Calculated properties

compound	space group	method	bulk modulus B0 [GPa]
Sr2MnRuO6	I4/m	r2SCAN+U	157
hexagonal DyNiZn	P-62m, No. 189	DFT-r2SCAN	96
monoclinic Y2PtGeSi	C2/m, No. 12	DFT-r2SCAN	103
Hf4TaN4	I4/m	DFT-r2SCAN	263
hexagonal La5Sn3	P63/mcm, No. 193	DFT-r2SCAN	48
orthorhombic Ba6AgZn5	Cmmm, No. 65	DFT-r2SCAN	23
CrNbSe4	P2/m	r2SCAN+rVV10	34
triclinic Na2FeU2(C2O4)6·4H2O	P-1, No. 2	r2SCAN+U	42